Calculated properties

When cubic ScTiFeCo (No. 216) is calculated with DFT (r2SCAN), the largest spin moment within a sphere is 1.13 μB. We ran r2SCAN+U on monoclinic CaPuTi2O6 (No. 7) and found that its largest spin moment within a sphere is 4.38 μB and its best other order less best altermagnet is -6.2 meV per magnetic atom.